PBEsol predicts that lithium metatitanate (C2/c) (in the Li2ZrO3 lattice) has a mean nearest-neighbour (NN) spacing of 2.063 Å and a mean distance d_avg of the 6 nearest atoms from the Ti site of 2.035 Å.
PBEsol gives ScAl2N3 (P63mc) (+2.25% [1-100]/[11-20] shear strain) a mean nearest-neighbour (NN) spacing of 1.920 Å, a min. Sc–1NN distance of 2.000 Å and a maximum first-shell Sc–neighbour separation r_max of 2.143 Å.
PBE+D3(BJ) gives W2Hf2Se7Te (P3m1) (on the lattice of W2Re2Se7Te) a mean nearest-neighbour (NN) spacing of 2.588 Å and a mean distance d_avg of the 6 nearest atoms from the Hf site of 2.611 Å.
PBEsol predicts that InBPAs (P3m1) (+1.6% biaxial strain in the (10-10) plane, other dimensions held) has a mean nearest-neighbour (NN) spacing of 2.163 Å, a min. In–1NN distance of 2.470 Å and a maximum first-shell In–neighbour separation r_max of 2.655 Å.
PBE gives wurtzite aluminum phosphide (P63mc) (in the GaP lattice) a mean nearest-neighbour (NN) spacing of 2.382 Å and a mean distance d_avg of the 4 nearest atoms from the Al site of 2.385 Å.
r²SCAN+rVV10 predicts that Al2B4N3As3 (Amm2) (in the Al2B4N3P3 lattice) has a mean nearest-neighbour (NN) spacing of 1.655 Å and an As-site bond distance averaged over the first neighbor shell of 1.873 Å.
r²SCAN predicts that NbW2Ta (P2/m) (-2.4% biaxial strain in (001), no Poisson relaxation) has a mean nearest-neighbour (NN) spacing of 2.734 Å, a min. W–1NN distance of 2.733 Å and a maximum first-shell W–neighbour separation r_max of 2.794 Å.
PBEsol gives a two-dimensional (2D) nanosheet of InSbTe3 (isotropic in-plane strain of +2%) a mean nearest-neighbour (NN) spacing of 2.977 Å, a vertical distance between the top and bottom atoms of 6.910 Å, a min. Sb–1NN distance of 2.991 Å and a maximum first-shell Sb–neighbour separation r_max of 3.141 Å.
PBE predicts that a two-dimensional (2D) nanosheet of iron(II) bromide has a mean nearest-neighbour (NN) spacing of 2.627 Å, a vertical distance between the top and bottom atoms of 2.998 Å, a unit-cell edge length a of 3.736 Å and a mean distance d_avg of the 3 nearest atoms from the Br site of 2.627 Å.
PBEsol gives Sn4Te3Se (R3m) (in the Ge4Te3Se lattice) a mean nearest-neighbour (NN) spacing of 2.937 Å and a mean distance d_avg of the 6 nearest atoms from the Sn site of 2.937 Å.
PBEsol gives ZrW5N6 (C2/m) (in the ZrNb5N6 lattice) a mean nearest-neighbour (NN) spacing of 2.101 Å and a mean distance d_avg of the 6 nearest atoms from the W site of 2.214 Å.
PBEsol predicts that Ga6AlP4As3 (R3m) (in the In6AlP4As3 lattice) has a mean nearest-neighbour (NN) spacing of 2.534 Å and a mean distance d_avg of the 4 nearest atoms from the Ga site of 2.564 Å.
PBEsol predicts that a two-dimensional (2D) nanosheet of tungsten diselenide has a mean nearest-neighbour (NN) spacing of 2.524 Å, a vertical distance between the top and bottom atoms of 3.348 Å, a unit-cell edge length a of 3.271 Å and a mean distance d_avg of the 3 nearest atoms from the Se site of 2.524 Å.
PBE predicts that a two-dimensional (2D) nanosheet of indium monoselenide (+1.2% in-plane uniaxial strain perpendicular to the shortest lattice vector) has a mean nearest-neighbour (NN) spacing of 2.677 Å, a vertical distance between the top and bottom atoms of 5.356 Å, a min. In–1NN distance of 2.677 Å, a maximum first-shell In–neighbour separation r_max of 2.817 Å and an in-plane lateral strain of -0.312 %.
PBEsol gives BaSrHfZrO6 (Pmmm) (+2.25% [001]/[010] shear strain) (remark: doubtful: the cells may differ in a second way, such as a distortion that only some of them made, so their differences needn't come from the stated change) a mean nearest-neighbour (NN) spacing of 2.209 Å, a min. Hf–1NN distance of 2.051 Å and a maximum first-shell Hf–neighbour separation r_max of 2.099 Å.
r²SCAN predicts that K3TaO8 (I-42m) (+1.6% biaxial strain in (001), no Poisson relaxation) has a mean nearest-neighbour (NN) spacing of 1.856 Å, a min. Ta–1NN distance of 2.011 Å and a maximum first-shell Ta–neighbour separation r_max of 2.064 Å.